gaseous CrO2Cl, name: chlorodioxochromium
functional: binary-encounter-Bethe (BEB) theory on G0W0 levels//ωB97X-D3(BJ)
remark: not checked against measurements
12 eV total electron ionisation (EI) cross-section: 0.0162 Å²
15 eV total electron ionisation (EI) cross-section: 0.733 Å²
20 eV total electron ionisation (EI) cross-section: 2.75 Å²
30 eV total electron ionisation (EI) cross-section: 5.58 Å²
50 eV total electron ionisation (EI) cross-section: 8.26 Å²
70 eV total electron ionisation (EI) cross-section: 9.10 Å²

non-crystalline In-Ga oxide of metal composition In:Ga = 2:1, In atom (with a share of the trapped electrons; neighbours O at 2.17, 2.23, 2.31 and 2.34 Å; nearest metal Ga at 2.76 Å; 1.94 Å from the defect) at an O vacancy holding one H (charge -1; as H on metal; the missing O was bonded to 1 In and 2 Ga; nearest metals Ga at 1.7 Å, Ga at 1.9 Å, In at 1.9 Å, In at 3.2 Å and In at 3.3 Å)
functional: LAK on r2SCAN geometries
remark: such values missed their lab check, which had only other elements; a learned potential made the glass; it may ionize in a larger cell; metals trap two of the electrons, and in HSE06 such forms are almost never as stable as charge +1; the sign means little, as η is near 1
¹¹⁵In C_Q: -231 MHz
EFG tensor asymmetry: 0.87

polar orthorhombic (Pca21) Hf0.5Zr0.5O2 with Zn on 3.12% of the cation sites and compensating vacancies on 1.56% of the O sites, clamped to the polar phase's (111) plane at +2% biaxial strain, in its own lowest orientation, one quasi-random Zr16Hf15ZnO63 cell
functional: r2SCAN+rVV10
remark: not checked against measurements
film energy relative to the polar orthorhombic phase (Pca2_1) film: 0.0 meV per formula unit

α-quartz SiO2 (P3221), Os on Si's site, charge +2, spin 1, about C2 symmetry, nucleus: Os with 4 O at 1.77 to 1.78 Å, part of the defect and with the most spin
functional: r2SCAN on HSE06 geometries
remark: transition-metal guests' couplings missed their lab check; the ground state is unsure; the orbital term is left out, and may be large; the isotropic part lacks core polarization; in a test radical the isotropic part was over 25% off the all-electron value
dipolar hyperfine coupling constant T of ¹⁸⁹Os (A_∥ = A_iso + 2T): -9.56 MHz

transition state in the aqueous cleavage of the Ge-O bond of Ge(SiH3)3-OH (a cluster model of SiGe) by HF, 3 further explicit waters, etchant at 1 mol/L, direct path with no adduct; at this point: Ge-F forms, Ge-O breaks and 4 H transfers
functional: ωB97M-V/SMD//B3LYP-D4
Ge-O Wiberg bond order (bond to the leaving group): 0.65
IAO charge on the central Ge atom: 0.32 e
intrinsic atomic orbital (IAO) charge of the departing oxygen: -0.82 e
Wiberg bond index of the forming Ge–F bond: 0.04

zircon-type HfSiO4, complex of substitutional P on the Si site and substitutional N on the O site (P_Si–N_O), charge -2, atom: Hf with 7 O at 2.03 to 2.45 Å and 1 N at 2.14 Å, 2.1 Å from the defect
functional: DFT-r2SCAN
ground-state partial charge on hafnium from Bader analysis: 2.69 e
Δq_Bader(Hf) relative to the pristine bulk: -0.05 e

cubic Nb3Al (Pm-3n), random distribution of niobium vacancies, 6.2 per 100 lattice sites, or 8% of the Nb sites
functional: DFT-PBEsol
r.m.s. atomic displacement √⟨u²⟩ relative to the lattice sites: 0.11 angstrom
largest principal lattice strain in any cell vs. the perfect crystal at the same volume (±2 points): 0.8 %

gaseous IrCp(vtms)(CO), name: carbonyl(cyclopentadienyl)(vinyltrimethylsilane)iridium
functional: r2SCAN-D4//ωB97X-D3(BJ)
remark: not checked against measurements; the ion is at best metastable; a dipole-bound anion wouldn't show in this basis
electron affinity (adiabatic): 0.26 eV

wurtzite AlN (P63mc), Si on Al's site next to Y on Al's site, in its lowest form at each charge
functional: DFT-HSE06
remark: not checked against measurements
relaxation volume of the defect with charge -1, electron chemical potential at the VBM: 13.8 Å^3
defect relaxation volume in charge state -1 at E_F = E_CBM: 6.8 Å^3
linear strain dependence of the formation energy under in-plane biaxial tension on (001), defect charge -1, Fermi level pinned at the valence band edge: -378 meV/%
rate of change of the formation energy with uniaxial-stress tensile strain along [100], q = -1, Fermi energy at the valence band edge, lowest value over orientations: -170 meV/%
maximum strain derivative of the defect formation energy over orientations, uniaxial tension along [100], charge state -1, Fermi level at the VBM: -83 meV/%

ZrSiO4 (I41/amd), P on Si's site next to interstitial H, charge -2, atom: O with 1 P at 1.81 Å and 2 Zr at 2.05 Å, 1.8 Å from the defect
functional: r2SCAN ΔSCF
remark: such values missed their lab check
O 1s BE shift vs. pristine crystal: -1.65 eV
O 1s BE shift due to initial-state effects, relative to the perfect lattice: -1.13 eV
screening contribution to the O 1s binding-energy shift with respect to the pristine crystal: -0.52 eV

ionization equilibrium [Cr(C4H4O6)(H2O)4]⁺ ⇌ H⁺ + [Cr(C4H3O6)(H2O)3] + H2O in aqueous media, ligand, in any protonation state: L-tartrate
functional: ωB97M-V/SMD//B3LYP-D4 with no outer waters and a literature proton hydration energy
remark: this method missed its lab check; the method's mean absolute error on like measurements is 4.1 log units
pKa value at 25 °C: -3.9
standard Gibbs free energy of reaction at 25 °C: -22.0 kJ mol⁻¹

CoSi (P213), interstitial P, most stable site, P takes a site of Si and pushes that atom out, P next to 6 Co and 2 Si, one Si atom moved from its own site to a site of Co, host Co displaced off the lattice sites, P taken from PH3 with release of H2
functional: RPBE on rescaled r2SCAN geometries
remark: not checked against measurements
solution energy E_sol excluding zero-point energy: 5.42 eV
solution energy with zero-point vibrational energy (ZPVE) evaluated at the r2SCAN level: 5.27 eV